First-principles data

Q: What does r²SCAN give for Ca2H3Cl (P-3m1)?
A: The average Bader volume of Ca is 12.9 Å3, the average Bader volume of H is 9.8 Å3 and the average Bader volume of Cl is 28.7 Å3.

Task: estimate the r²SCAN result for Ca2LaPd (Pnma).
Answer: average Bader volume of Ca 18.8 Å3, average Bader volume of La 45.6 Å3 and average Bader volume of Pd 45.6 Å3

Task: estimate the r2SCAN+rVV10 result for C2H9ClFeN3O3S (P-1).
Answer: average Bader volume of Fe 11.2 Å3, average Bader volume of C 8.3 Å3, average Bader volume of O 17.3 Å3, average Bader volume of N 13.0 Å3, average Bader volume of H 4.0 Å3 and average Bader volume of S 23.8 Å3

Task: estimate the r²SCAN result for Mg2Au3Al5 (Cmc21).
Answer: average Bader volume of Mg 6.3 Å3, average Bader volume of Au 37.0 Å3 and average Bader volume of Al 11.0 Å3

Task: estimate the r²SCAN result for Sr3Ca12La (P4/mmm).
Answer: average Bader volume of Sr 33.0 Å3, average Bader volume of Ca 44.3 Å3 and average Bader volume of La 97.7 Å3

Q: What does r²SCAN give for CaYNi (Cmcm)?
A: The average Bader volume of Ca is 22.7 Å3, the average Bader volume of Y is 33.1 Å3 and the average Bader volume of Ni is 25.9 Å3.

Task: estimate the r²SCAN result for Sc2Pd3Cu2 (C2/m).
Answer: average Bader volume of Sc 10.3 Å3, average Bader volume of Pd 18.7 Å3 and average Bader volume of Cu 15.6 Å3

Q: What does r²SCAN give for SrWN3 (P1)?
A: The average Bader volume of Sr is 16.8 Å3, the average Bader volume of W is 11.5 Å3 and the average Bader volume of N is 14.5 Å3.

Q: What does r²SCAN give for SmFeSi (P4/nmm)?
A: The average Bader volume of Sm is 20.7 Å3, the average Bader volume of Fe is 13.5 Å3 and the average Bader volume of Si is 22.8 Å3.

Q: What does r2SCAN+rVV10 give for RbAg2Zn2Br7 (R32)?
A: The average Bader volume of Rb is 28.7 Å3, the average Bader volume of Ag is 27.5 Å3, the average Bader volume of Zn is 13.7 Å3 and the average Bader volume of Br is 39.5 Å3.

Q: What does r²SCAN give for Rb2BaSnO4 (I-4)?
A: The average Bader volume of Rb is 28.3 Å3, the average Bader volume of Ba is 28.4 Å3, the average Bader volume of Sn is 15.1 Å3 and the average Bader volume of O is 20.8 Å3.

Task: estimate the r2SCAN+U result for Ba2LuUO6 (Fm-3m).
Answer: average Bader volume of Ba 24.2 Å3, average Bader volume of Lu 11.4 Å3, average Bader volume of U 14.7 Å3 and average Bader volume of O 14.8 Å3